Simulation summary

PET-OMat-S+D3(BJ) (machine-learned potential) run on HfZrCl8 in P2 finished: bulk modulus B_0 = 11 GPa